Calculated properties

Q: What does r2SCAN+rVV10 give for SiH2Cl2 adsorbed on β-Si3N4(0001) with 6.0 Si-H and 6.0 NH per nm² (coverage 0.67 per nm², intact)?
A: The surface deformation energy is 0.01 eV, the molecular deformation energy on adsorption is 0.01 eV, the interaction energy between the deformed adsorbate and the deformed surface is -0.43 eV, the adsorption energy contribution from nonlocal vdW correlation is -0.26 eV, the ΔZPE_ads is 0.02 eV and the highest adsorbate harmonic frequency is 2350 cm-1.

Q: What does rev-vdW-DF2 give for Ti(CH3)Cl3_ad → TiCl3_ad + CH3_ad on Ti-precovered Al3Ti(110) (Al-term., 17.9 Ti_ad/nm²) (in-plane cell area 1.4 nm²) (remark: this method missed its lab check on clean surfaces' barriers; the saddle has no imaginary mode on a rigid slab; the surface itself rearranges)?
A: The transition-state energy relative to the gas-phase reactant is -6.08 eV.

Q: What does r2SCAN ΔSCF on r2SCAN+rVV10 geometries give for an O atom (in C6H17HfN2O; bonded to H and Hf) of the adsorbed product of the step O-Hf(NEtMe)3* + H2O → O-Hf(NEtMe)2(OH)* + HNEtMe (earlier: Hf(NEtMe)4 binds at O-H and loses NEtMe as HNEtMe) on a-InGaZnO4 (6.9 OH/nm²) (surface coverage 0.86 nm⁻²) (remark: not checked against measurements; one small patch, and a learned potential made the glass; the surface is metastable, as it has a lower form; the product may have lower forms)?
A: The oxygen 1s core-electron binding energy shift (ΔCEBE) from O bonded to 2 H in gaseous H2O is -3.99 eV, the O 1s binding-energy shift excluding final-state relaxation, relative to O coordinated to 2 H in gaseous H2O is -0.94 eV and the final-state relaxation contribution to the O 1s chemical shift from oxygen bonded to 2 hydrogen atoms in the free H2O molecule is -3.05 eV.

Q: What does r2SCAN+rVV10 give for the band of the symmetric C-H stretch of CH3 bonded to three Mo (one mode per cell) at the reacting site before the step Me* + H* → CH4 (earlier: CH4 dissociates at a bond to H) on Mo(110) (clean) (in-plane cell area of 1.1 nm²) (remark: such values missed their lab check in r2SCAN+rVV10)?
A: The harm. freq. is 2745 cm-1, the Morse-corrected vibrational frequency is 2594 cm-1 and the harmonic frequency with H replaced by D is 1979 cm-1.

Q: What does rev-vdW-DF2 give for the band of the rock of CH3 bonded to C (mixed with the C-C stretch of CH3 bonded to C; 2 modes per cell) at the reacting site before the step O-H* + O-Ru(EtCp)* → (O)2Ru* + EtCpH (earlier: Ru(EtCp)(dmpd) binds at O-H and loses dmpd as Hdmpd; dmpd = 2,4-dimethylpentadienyl) on amorphous SiO2 with 4.1 OH per nm² (1.5 nm² cell) (remark: not checked against measurements; one small patch, and a learned potential made the glass)?
A: The integrated IR absorption intensity per cell, polarised along the surface normal is 1.5 km/mol.

Q: What does hybrid DFT (HSE06) give for Ag_{i} in gallium nitride (GaN) (+2 charge state, S = 1/2, symmetry close to Cs)?
A: The total silver spin population is 0.11 electrons, the total gallium spin population is -0.01 electrons and the total nitrogen spin population is 0.90 electrons.

Task: estimate the HSE06 on r2SCAN geometries result for an O atom (bonded to 3 Ga; 3.38 Å from the defect) at interstitial H (charge -1; as H on metal; nearest metals Ga at 1.7 Å, Zn at 1.9 Å, Ga at 2.5 Å, Ga at 2.6 Å and Ga at 3.2 Å) in a-InGaZnO (In:Ga:Zn = 1:4:1) (remark: such values missed their lab check; a learned potential made the glass; usually not the lowest form at this charge).
Answer: C_Q(¹⁷O) 5.60 MHz

Task: estimate the RPBE ΔSCF on r2SCAN+rVV10 geometries result for a C atom (bonded to 3 H and C; one of 3 alike) of intact adsorbed tBuOH on clean NiSi(010) (Pnma setting, b the shortest axis) (surface coverage 0.89 nm⁻²) (remark: not checked against measurements; the thin slab distorts; the surface is metastable, as it has a lower form; the hole is probably overscreened in this small cell).
Answer: core-level C 1s binding-energy shift (relative to C bonded to 3 H and C in gaseous tBuOH, after adding the adsorbate-free surface's work function) -0.47 eV

Task: estimate the r2SCAN+rVV10 result for the reaction Al-O + HCl → Al-Cl + H-O of one molecule with one Al-O bond in Al2SiO5 glass (at one 1.7 Å bond picked for a low transition state and for a low product, with the attacked Al bonded to 4 O, and the leaving O to 2 Al at an angle of 126° to the bond, before the molecule comes) (remark: a learned potential made the glass).
Answer: net Bader charge of the aluminum atom under attack 2.48 e and net Bader charge on the departing O -1.62 e

Task: estimate the B3LYP-D4/C-PCM with 12 explicit outer waters result for aqueous-phase [Ti(C2H3O3)(OH)(H2O)4]2+ (octahedral, singlet, ligand bound by 1 alcohol O, protonated at carboxyl O; ligand, in any protonation state: glycolate).
Answer: mean interatomic distance from Ti to the ligand's alcoholic O 1.794 Å, Ti–O(H) bond length (avg.) 1.776 Å, mean titanium–oxygen distance for inner-sphere water ligands 2.092 Å, nHB donated to outer-shell waters 9 and number of hydrogen bonds donated to the solute by outer-shell water molecules 1

Q: What does DD-r2SCAN give for La_{Hf}–Ti_{Hf} in ordered Hf0.5Zr0.5O2 (No. 7) (chemically ordered alloy, most stable configuration at every charge state) (remark: the pair may not be bound; not checked against measurements)?
A: The defect relaxation volume in charge state -3 at EF = E_VBM is 19.5 Å³ and the relaxation volume (charge state -3, electron reservoir at the CBM) is 13.0 Å³.

Task: estimate the r2SCAN+rVV10 result for Sc- and V-codoped o-HfO2 (Pca2₁), Sc at 9.38% and V at 9.38% of the cation sublattice (fully relaxed Hf26Sc3V3O64 supercell, one special quasi-random structure).
Answer: cell volume divided by the number of cation sites 32.95 Å³ and average anion off-centring along the polar direction, relative to the fluorite sites 0.245 Å

Q: What does DFT-PBEsol give for polar orthorhombic HfO2 with Sn substituting for 6.25% of the cations ((111) film, -2% biaxial strain, Hf30Sn2O64 SQS cell, homogeneous polarization switching via the tetragonal phase) (remark: the same calculation in r2SCAN+rVV10 missed its lab check; real films switch at far lower fields)?
A: The intrinsic Ec from the steepest slope of the path (forward) is 13.8 MV/cm and the intrinsic coercive field for backward switching, from the steepest slope of the energy path is 13.0 MV/cm.

Task: estimate the r2SCAN+rVV10 on r2SCAN geometries result for an extra Y atom in amorphous La2O3 (charge +3, mean over cells) (remark: not checked against measurements; a learned potential made the glass; a saddle is unconfirmed; the glass settles at the lowest site, which raises the barrier; a lower path may be missing).
Answer: diffusion barrier for 10 Å of travel starting at the global-minimum site 5.66 eV

Task: estimate the HISS result for C interstitial near the nitrided SiO2/4H-SiC interface on the polar faces (0.6 Å into the amorphous SiO2 from interface 2, the C face, (000-1), of 4H-SiC against nitrided SiO2, bonded to 1 C + 3 Si at charge +2, bonded to 1 C + 2 Si at charge -4) (remark: one site in one model; includes a wider rearrangement of the stack; its rebonding leaves an atom further out short of a bond; the defect moves or rebonds away from this site; not converged with the cell's size; the same calculation in HSE06 missed its lab check).
Answer: effective correlation energy U for defect charge q = -2 -0.36 eV and effective correlation energy U for defect charge q = -3 1.06 eV

Q: What does rev-vdW-DF2 give for the bond-breaking step that turns adsorbed Hf(NH2)Br3 into adsorbed Hf(NH)Br3 plus hydrogen adatom on Hf/N-terminated HfN(100)?
A: The nitrogen-hydrogen distance in the activated complex (bond being broken) is 1.48 Å, the TS imaginary mode frequency with a frozen slab (absolute value) is 1370 cm-1, the Q_ads^TS (Bader, net) is -1.17 e and the ZPE correction to the forward barrier is -0.19 eV.

Q: What does ωB97X-D3(BJ) give for the gas-phase protolysis Ni(CH2CHCH2)Cp + H2O2 → Ni(OOH)Cp + CH3CHCH2?
A: The new Ni–O bond length in the first product is 1.82 Å, the Mayer's bond order for the new nickel-oxygen bond in the first-listed product is 1.04, the Hirshfeld charge of Ni in the first product is 0.29 e, the H-C distance (new bond, second product) is 1.10 Å and the Mayer's bond order for the new hydrogen-carbon bond in the second-listed product is 0.96.

Task: estimate the PBEsol on HSE06 geometries result for C_{Si}–Mg_{Si} in 4H-SiC (No. 186) (4H polytype, charge 0, spin 1, on the hexagonal site of Si and the quasi-cubic site of Si, about C1 symmetry, nucleus: C with 3 Si at 1.82 to 1.83 Å and 1 Mg at 2.09 Å, 3.12 Å from the atom with the most spin) (remark: the ground state is unsure).
Answer: isotropic ¹³C hyperfine coupling constant 5.83 MHz, axial component b of the carbon-13 hyperfine tensor (A∥ = a + 2b) 8.04 MHz and net spin within the atom's Voronoi cell 0.170 electrons

Task: estimate the LAK on r2SCAN geometries result for an O atom (bonded to 1 In and 3 Zn; 3.04 Å from the defect) at interstitial H (charge -1; as a hydroxyl; nearest metals Zn at 2.4 Å, Zn at 2.4 Å, Zn at 2.5 Å, Zn at 2.6 Å and Zn at 2.6 Å) in amorphous In-Zn oxide (In:Zn = 1:5) (remark: such values missed their lab check; a learned potential made the glass; it may ionize in a larger cell; metals trap two of the electrons, and in HSE06 such forms are almost never as stable as charge +1; includes a lasting rearrangement of the glass).
Answer: C_Q(¹⁷O) 2.05 MHz

Task: estimate the ωB97M-V//r2SCAN+rVV10 result for the reaction OH* + aniline → NHPh* + H2O (surface group's replacement) on hydroxylated hexagonal-phase La2O3 (0001) (OH coverage = 10.0 nm⁻²) (A = 1.20 nm² per surface cell) (remark: not checked against measurements; a more strongly bound state lies off this path).
Answer: reactant adsorption energy (negative if bound) -0.94 eV

Q: What does DFT (r2SCAN) give for Lu-substituted Pbca Hf0.5Zr0.5O2 (antipolar orthorhombic), Lu/(all cations) = 6.25%, compensating O vacancy site fraction = 1.56% (0% biaxial strain relative to the polar phase's (111) plane, lowest-energy orientation for this phase, one Hf15Zr15Lu2O63 SQS cell) (remark: not checked against measurements)?
A: The energy relative to the polar orthorhombic Pca2_1 film is -10.1 meV per formula unit.

Q: What does HSE06 on r2SCAN geometries give for a Zn atom (bonded to 4 O; 3.80 Å from the defect) at an O vacancy holding one H (charge -1; as H on metal; the missing O was bonded to 1 Ga and 2 Zn; nearest metals Ga at 1.5 Å, Zn at 1.5 Å, Zn at 1.9 Å, Zn at 3.1 Å and Zn at 3.2 Å) in amorphous Ga-Zn oxide (Ga:Zn = 1:5) (remark: such values missed their lab check; a learned potential made the glass; it may ionize in a larger cell; metals trap two of the electrons, and in HSE06 such forms are almost never as stable as charge +1)?
A: The QCC C_Q for Zn-67 is -20.2 MHz.

Task: estimate the DFT (r2SCAN) result for SiGe (F-43m) with Cd on 1.56% of the Ge sites (3.7×10²⁰ cm⁻³) (ordered alloy, periodic array of neutral dopants, at the undoped r2SCAN lattice, site symmetry -43m) (remark: not checked against measurements).
Answer: average bond length around Cd 2.495 Å, off-site displacement of the cadmium atom 0.00 Å and average first-nearest-neighbor (1NN) distance at the host site prior to substitution 2.402 Å

Q: What does a mean-field microkinetic model on r2SCAN+rVV10//rev-vdW-DF2 (worse than guessing on published processes) give for the three-pulse thermal ALD process for Mo5Si3 with MoOCl4 first, SiCl4 second and H2 third on Si-terminated Mo5Si3(110) (doses: 10 Pa for 2 s then 100 Pa for 10 s then 100 Pa for 10 s, with 5 s purges) (remark: this model missed its lab check; saturation is unsure, as dense layers rebuild the surface; no growth of Mo5Si3, with solid SiO2 favoured; that may be false, as this functional puts deposition too far uphill)?
A: The net areal density of Mo atoms added per cycle at 100 °C is 0.00 atoms/nm², the net areal density of Si atoms added per cycle at 100 °C is 0.00 atoms/nm², the net areal density of Mo atoms added per cycle at 200 °C is 0.00 atoms/nm², the net areal density of Si atoms added per cycle at 200 °C is 0.00 atoms/nm², the net areal density of Mo atoms added per cycle at 300 °C is 0.00 atoms/nm² and the net areal density of Si atoms added per cycle at 300 °C is 0.00 atoms/nm².

Task: estimate the TASK on r2SCAN geometries result for bulk AlSb (F-43m) in which 1.56% of the aluminum sites are occupied by cadmium (impurity density 2.7×10²⁰ cm⁻³) (periodically arranged neutral impurities, cell dimensions from r2SCAN+rVV10 for the undoped crystal, no spin-orbit interaction) (remark: the same calculation in HSE06 missed its lab check).
Answer: hole optical effective mass 0.434 m_e and Drude plasma frequency 0.922 eV

Q: What does RPBE on rescaled r2SCAN geometries give for a free-standing 0.24 nm thick (110) film of ScAl intermetallic (No. 221) (1 atom thick, at 300 K, current in the [1-10] direction) (remark: not checked against measurements; the relaxation wasn't fully converged)?
A: The ballistic conductance per unit width at E − EF = -0.2 eV is 2.88 G₀/nm, the ballistic conductance per unit width at E − EF = -0.1 eV is 2.33 G₀/nm, the ballistic conductance per unit width at E − EF = +0.1 eV is 1.56 G₀/nm and the ballistic conductance per unit width at E − EF = +0.2 eV is 1.64 G₀/nm.

Q: What does hybrid DFT (HSE06) give for Li_{Ga} in β-Ga2O3 (charge -1, spin 1/2, on the Ga site with 4 O at a mean 1.84 Å, about Cs symmetry, nucleus: Ga with 4 O at 1.78 to 1.88 Å, 3.48 Å from the atom with the most spin, mean of 2 alike) (remark: the isotropic part lacks core polarization)?
A: The ⁶⁹Ga A-tensor eigenvalue of least magnitude is -2.29 MHz, the middle principal value of A(⁶⁹Ga) by magnitude is -3.33 MHz and the principal value of A(⁶⁹Ga) with the greatest magnitude is -3.51 MHz.

Task: estimate the r2SCAN on r2SCAN+rVV10 geometries result for a surface Hf atom (bonded to 6 O, and to Cl of the adsorbate; 2.0 Å below the adsorbate-free surface's top heavy atom) beside intact adsorbed HfCl4 on hydroxylated monoclinic HfO2(-111), with 2.3 terminal OH, 2.3 bridging OH and 2.3 H2O per nm² (coverage 0.76 per nm²) (remark: a bond of the surface opens).
Answer: net Bader charge of the hafnium atom in the ground state 2.65 e and Q_Bader of Hf (final state, incl. core-hole charge) 2.78 e

Task: estimate the HSE06 on r2SCAN+rVV10 geometries result for polar orthorhombic (Pca21) HfO2 with Sc on 6.25% of the cation sites and H on 3.12% of the anion sites (stress-free, one quasi-random Hf30Sc2O62H2 cell, uniform polarization reversal with the polar and spacer layers swapping roles) (remark: not checked against measurements; may be too low, as this method's own top may lie elsewhere; another path to the same state is lower).
Answer: polarization reversal barrier 59.2 meV per formula unit

Q: What does r2SCAN+rVV10 give for a regular Si-N bond near the interface of Si3N4 on Si(001) (1.8 Å into the amorphous Si3N4 from interface 1, total charge 0, reaction: among the atoms of Si-N + H2O, a step that breaks Si-N and O-H and forms Si-O and N-H) (remark: one path at one site in one model; not checked against measurements)?
A: The energy difference between final and initial states, E_f − Ei is -0.17 eV.

Q: What does rev-vdW-DF2 give for RuF5(ads) → RuF4(ads) + F(ads) on Ru(0001) at a Si precoverage of 11.8 nm⁻² (in-plane cell area 1.02 nm²) (remark: this method missed its lab check on clean surfaces' barriers; the layer has a lower arrangement that the search missed; an earlier saddle may be higher; a reactant or product has no intact minimum; further bonds break past the saddle)?
A: The transition-state energy relative to the gas-phase reactant is -4.58 eV.

Task: estimate the DD-RSH-CAM result for Mg_{Pb} in galena (PbS) (remark: this method missed its lab check).
Answer: sole stable charge state 0.00 e